At the r2SCAN+rVV10 level, orthorhombic La3 Mg1 N1 (space group Pmmm, No. 47) shows a C<sub>abs</sub>/V of a small sphere in water (400–700 nm) of 30 μm²/μm³ and a C<sub>abs</sub>/V of a small sphere in water (700–1350 nm) of 6.8 μm²/μm³.
According to r2SCAN+rVV10 shifted to the HSE06 gap, tetragonal ordered Cs<sub>2</sub>Te<sub>0.5</sub>S<sub>0.5</sub> (space group P4/mmm, No. 123) has a calculated E<sub>onset</sub> − E<sub>g</sub> of 0.56 eV, a photon energy hν at the 10 per micron onset of direct absorption of 3.48 eV, an absorption coefficient at 589 nm from direct transitions of 0.00 per μm and a photovoltaic efficiency limit of a 0.5 μm film from direct optical transitions of 2.9 %.
At the r2SCAN level, tetragonal B2 In1 Rh5 Zr2 (space group P4/mbm, No. 127) shows a number of electrons in occupied 5p states per In atom of 2.3, an occupied In 5p band centre relative to E<sub>F</sub> of -3.75 eV, a number of electrons in occupied 2p states per B atom of 2.4 and an occupied B 2p band centre relative to E<sub>F</sub> of -4.73 eV.
At the r2SCAN level, tetragonal Ag1 Pt9 Rh2 (space group P4/mmm, No. 123) shows a net magnetization of 0.00 Bohr magnetons per atom.
At the r2SCAN level, orthorhombic Mn1 Ni1 Pt1 Rh1 (space group Pmmm, No. 47) shows a number of electrons in occupied 3d states per Mn atom of 5.5, an occupied Mn 3d band centre relative to E<sub>F</sub> of -2.87 eV, a number of electrons in occupied 3d states per Ni atom of 8.7, an occupied Ni 3d band centre relative to E<sub>F</sub> of -1.88 eV, a number of electrons in occupied 4d states per Rh atom of 8.4 and an occupied Rh 4d band centre relative to E<sub>F</sub> of -2.59 eV.
According to r2SCAN+rVV10, Tl3Cd2Cl7 (space group Pbam) has a ΔE<sub>f</sub> of -1.31 eV atom⁻¹.
Measurements on MgS (Fm-3m) find a formation enthalpy of -346 kJ/mol, or -1.793 eV/atom (298.15 K). At the r2SCAN level, hexagonal magnesium sulfide (space group P6<sub>3</sub>mc, No. 186) shows a ΔE<sub>f</sub> of -1.65 eV atom⁻¹.
According to r2SCAN, rhombohedral Gd2 H4 Se1 (space group R-3m, No. 166) has an electron effective mass in the ab plane of 1.9 mₑ and an effective electron mass in the c direction of 1.7 mₑ.
According to r2SCAN+rVV10, tetragonal ordered Hg<sub>0.5</sub>Cd<sub>0.5</sub>S (space group P-4m2, No. 115) has an electron effective mass in the ab plane of 0.088 mₑ and an effective electron mass in the c direction of 0.091 mₑ.
According to r2SCAN, tetragonal Bi1 Pt9 Zr2 (space group P4/mmm, No. 123) has a D(E<sub>F</sub>) of 0.32 per eV per atom.
According to r2SCAN, orthorhombic N1 Ti4 V1 (space group Cmc2<sub>1</sub>, No. 36) has a principal component of the electric field gradient at the vanadium site of 1.14 ×10²¹ V/m², an asymmetry parameter of the electric field gradient at V of 0.23, an absolute value of the nuclear quadrupole coupling constant of vanadium of 1.43 MHz, a highest NQR transition frequency for V of 0.305 MHz, a principal component of the electric field gradient at the nitrogen site of 1.19 ×10²¹ V/m² and an asymmetry parameter of the electric field gradient at N of 0.15.
According to r2SCAN, trigonal Ag1 Cr2 K3 O8 (space group P-3m1, No. 164) has an E<sub>hull</sub> of 0.0 meV atom⁻¹, a cohesion energy of 4.42 eV atom⁻¹ and a mass per unit volume of 3.44 g/cc.